DFT results

Q: What does r2SCAN give for ordered Sr0.5Ca0.5PdO3 (space group Amm2, No. 38)?
A: The vt (polycrystal) is 3.562 km s⁻¹ and the θD^el is 519.3 K.

Task: estimate the PET-OMat-S (machine-learned potential) result for Sr3CaAu8Al4 (space group Imm2).
Answer: ΔHf -0.67 eV/atom

Task: estimate the r²SCAN+D3(BJ)-ATM result for a neutral Ga interstitial in Sc3PdGa5 (space group P31m) (27-atom cell, from the pure elements).
Answer: ΔEf 3.36 eV

Q: What does HISS+SOC give for a dihafnium sulfide(11-20) slab (space group P-3m1, No. 164) (6.8 Å thick film) (remark: doubtful: it includes the strain energy of another functional's geometry)?
A: The specific surface energy is 1.98 J m⁻².

Q: What does PBEsol give for Co2Pd3Ni4 (space group C2/m, No. 12)?
A: The density of states N(E) averaged over approximately EF ± 0.2 eV is 1.112 states/eV per atom, the spin polarisation of the electronic states near the Fermi level is -72.47 %, the Voigt–Reuss–Hill shear modulus is 89.14 GPa, the E_Hill is 235.1 GPa, the maximum site-projected spin moment is 1.909 Bohr magnetons and the Voigt-Reuss-Hill Poisson ratio ν_VRH is 0.319.

Q: What does mBEEF give for a BaPd2Ga(10-10) slab (space group P6_3/mmc, No. 194) (3.8 Å thick film)?
A: The workfunction is 2.69 eV.

Task: estimate the LDA result for K4CuAgSb2 (space group C2/m).
Answer: harmonic mean of the directional hole effective masses 1.621 mₑ

Task: estimate the PBEsol result for Ti2Ru3Ga (space group P-3m1, No. 164).
Answer: cell volume per atom 13.8 Å3/atom

Q: What does PBEsol give for neutral antisite gallium on the zinc sublattice in Ca6ZnGa (space group I4/mmm, No. 139) (32-atom supercell) (remark: doubtful: it relaxed to a cell whose proportions differ from the given one's by over 8%)?
A: The density of states N(E) averaged over approximately EF ± 0.4 eV is 0.849 states/eV per atom.

Q: What does LDA give for a (110) film of V2Ga (about 11 Å thick)?
A: The computed band-gap energy is 0.00 eV.

Q: What does AM05 give for In substituting for Pb in β-LiPb (space group Pm-3m) (1 in 16)?
A: The density of states N(E) averaged over approximately EF ± 0.4 eV is 0.358 states/eV per atom.

Task: estimate the WC result for a thallium-for-tin substitution in a sheet of SnPS3 (dopant: Tl, 25%) (remark: doubtful).
Answer: workfunction 5.46 eV

Task: estimate the r²SCAN+SOC result for a lanthanum-for-yttrium substitution (14-fold site) in MgY4Zn2Al (space group R-3m, No. 166) (1/16 substitution) (remark: doubtful: it includes the strain energy of another functional's geometry).
Answer: ΔE_sub 0.29 eV

Q: What does HSE06 give for CuAgGeS3 (space group P1) (remark: doubtful: it includes the strain energy of another functional's geometry)?
A: The excess enthalpy over a mechanical mixture of Imm2 Cu2GeS3 and Imm2 Ag2GeS3 is 2.632 meV/atom.

Task: estimate the r2SCAN result for a LaAgSeTe(11-20) slab (space group R-3m, No. 166) (7.1 Å thick film).
Answer: electron affinity (EA) 2.97 eV

Task: estimate the HISS result for C2N2H5Cl (space group Cmc21) (remark: doubtful).
Answer: harmonic mean of the directional hole effective masses 6.445 mₑ